Calculated properties

With LAK, we obtain for BaSrZrTiO6 (P42/m) a calculated band gap of 3.08 eV.
Calculations on In3P2Sb (I-4m2) (at 4.5 GPa) with PBE0 yield a calculated band gap of 1.54 eV.
Calculations on NaLiAsPN4 (I-4) (uniaxial [001] strain of +1.5%) with GW (G0W0@PBE) yield a calculated band gap of 5.59 eV.
Calculations on Cd2PbP2 (P-4m2) (using the Mg2PbP2 cell parameters) with SCAN yield a calculated band gap of 0.00 eV.
Calculations on SnGeSe2 (Pmc21) (+2% uniaxial strain along [100]) with PBE yield a calculated band gap of 0.68 eV.
With PBE, we obtain for Sr2CaTi2O7 (I4mm) (-0.75% uniaxial strain along [001]) a calculated band gap of 1.82 eV.
As measured, SnO2 (P42/mnm) has a band gap of 3.6 eV (n-type). With HSE06@PBE, we obtain for tetragonal rutile tin(IV) oxide (uniaxial [001] strain of -1%) a calculated band gap of 2.79 eV.
Calculations on Ga4Sb3Bi (Pm) with vdW-DF2 yield a calculated band gap of 0.00 eV.
With LAK, we obtain for BaPtIn (P-6m2) a calculated band gap of 0.00 eV.
With HSE06+D3(BJ), we obtain for BaVS3 (P63/mmc) (on the lattice of BaZrS3) a calculated band gap of 0.00 eV.
Calculations on WMo3S4Se4 (P3m1) with r²SCAN+rVV10 yield a calculated band gap of 0.54 eV.
Calculations on a sheet of Bi2SSeTe (+1.5% biaxial strain in its plane) with HSE03 yield a calculated band gap of 1.58 eV.
With HSE06@PBE, we obtain for SrIn2P2 (P63/mmc) (uniaxial [0001] strain of +1.5%) a calculated band gap of 1.09 eV.
Experiment gives unstrained Ba2Ti2Fe2As4O (I4/mmm) a band gap of 0 eV (a metal, no gap). With PBE, we obtain for Ba2Ti2Fe2As4O (I4/mmm) ((001) in-plane biaxial strain of +1.2%) (remark: doubtful) a calculated band gap of 0.00 eV.
Calculations on scandium orthotantalate (P21) with MS2 yield a calculated band gap of 3.36 eV.
In experiments on GaN (2H, P63mc), the band gap is 3.39 eV (300 K). With GW (G0W0@PBE), we obtain for gallium mononitride (P63/mmc) a calculated band gap of 2.30 eV.